Compound; Space group; Functional; Voigt–Reuss–Hill shear modulus [GPa]; E_VRH [GPa]; Poisson's ratio (Voigt–Reuss–Hill average); Vickers hardness (empirical model) [GPa]; Aggregate compressional wave velocity VP [km/s]; Speed of sound (shear waves, polycrystal) [km/s]
In3Al2P4Sb; Imm2; PET-OMat-S (machine-learned potential); 31.30; 80.04; 0.278; 4.727; 4.954; 2.745